rev-vdW-DF2 gives the reaction Mo(acac)* → Mo* + acac* on Mo(110) (acac: acetylacetonate) (remark: the barrier may be far too high, as the path may not begin at the reactant's lowest pose) a Mo-O distance in the transition state (breaking bond) of 2.84 Å, a magnitude of the transition state's imaginary frequency (rigid slab) of 72 cm-1, a net Bader charge on the adsorbate in the transition state of -1.70 e and a zero-point correction to the forward barrier of 0.00 eV.